Simulation summary

At the PBEsol on HSE06 geometries level, the complex formed by a Zn-on-Al substitution and a N monovacancy in wurtzite AlN (charge +1, spin 1/2, about Cs symmetry, nucleus: N with 4 Al at 1.84 to 1.92 Å, 1.84 Å from the atom with the most spin, mean of 2 alike) shows an isotropic ¹⁴N hyperfine coupling a of 4.49 MHz, an axial ¹⁴N hyperfine coupling b (A∥ = a + 2b) of 1.20 MHz, a quadrupole coupling eQVzz/h of ¹⁴N of 0.37 MHz and a net spin on the atom (in its Voronoi cell) of 0.025 electrons.
At the DD-PBE0 on HSE06 geometries level, a N-on-B antisite defect in h-BN (at the measured lattice, charge +1, spin 1/2, about D3h symmetry, nucleus: N with 3 B at 1.42 to 1.46 Å, 2.89 Å from the atom with the most spin, mean of 3 alike) shows an isotropic ¹⁴N hyperfine coupling a of 1.04 MHz, an axial ¹⁴N hyperfine coupling b (A∥ = a + 2b) of 1.34 MHz, a quadrupole coupling eQVzz/h of ¹⁴N of 0.16 MHz and a net spin on the atom (in its Voronoi cell) of 0.025 electrons.
According to r2SCAN on HSE06 geometries, a K-on-Ga substitution in wurtzite GaN (charge 0, spin 1, about Cs symmetry, nucleus: N with 3 Ga at 1.94 to 1.96 Å and 1 K at 2.35 Å, with the most spin, mean of 2 alike) (remark: in a test radical the isotropic part was over 25% off the all-electron value) has an isotropic ¹⁴N hyperfine coupling a of 27.1 MHz and an axial ¹⁴N hyperfine coupling b (A∥ = a + 2b) of 18.7 MHz.
At the r2SCAN on HSE06 geometries level, the complex formed by a P-on-Si substitution and a Ti-on-Si substitution in β-Si₃N₄ (charge 0, spin 1/2, about C1 symmetry, nucleus: N with 3 Si at 1.74 to 1.76 Å, 3.16 Å from the atom with the most spin) (remark: in a test radical the isotropic part was over 25% off the all-electron value) shows an isotropic ¹⁴N hyperfine coupling a of 8.13 MHz and an axial ¹⁴N hyperfine coupling b (A∥ = a + 2b) of 0.70 MHz.